{"formula": "FeV(PO4)2F2", "sg": "P-1", "xc": "r2SCAN+U", "maximum sphere-projected spin moment [Bohr magnetons]": 4.06}
{"formula": "Ti5Co4Ni", "sg": "P4/mmm", "xc": "r²SCAN", "maximum sphere-projected spin moment [Bohr magnetons]": 1.45}
{"formula": "hexagonal Ba3Mn2TiO9", "sg": "P6_3/mmc", "xc": "r2SCAN+U", "maximum sphere-projected spin moment [Bohr magnetons]": 2.58, "stabilization energy of the best altermagnetic state over the best competing magnetic state [meV per magnetic atom]": -11}
{"formula": "orthorhombic LiAgCo2F8", "sg": "Cmmm", "xc": "r2SCAN+U", "maximum sphere-projected spin moment [Bohr magnetons]": 3.01}
{"formula": "tetragonal Sc4FeIr3", "sg": "I4/mmm", "xc": "r²SCAN", "maximum sphere-projected spin moment [Bohr magnetons]": 2.38}
{"formula": "monoclinic CuHgH2F6", "sg": "P2_1/c", "xc": "r2SCAN+U", "maximum sphere-projected spin moment [Bohr magnetons]": 0.80, "mean spin-splitting energy over the uppermost 1 eV of the occupied bands [eV]": 0.032, "mean spin-splitting energy over the first 1 eV of the unoccupied bands [eV]": 0.015, "stabilization energy of the best altermagnetic state over the best competing magnetic state [meV per magnetic atom]": 0.1}
{"formula": "monoclinic Ta2VSe6", "sg": "C2/m", "xc": "r2SCAN+rVV10", "maximum sphere-projected spin moment [Bohr magnetons]": 1.94}
{"formula": "ZrTiV4", "sg": "I-4m2", "xc": "r²SCAN", "maximum sphere-projected spin moment [Bohr magnetons]": 0.71, "mean spin-splitting energy over the uppermost 1 eV of the occupied bands [eV]": 0.058, "mean spin-splitting energy over the first 1 eV of the unoccupied bands [eV]": 0.083, "highest degree of spin polarisation of an electric current [%]": 24, "stabilization energy of the best altermagnetic state over the best competing magnetic state [meV per magnetic atom]": -0.4}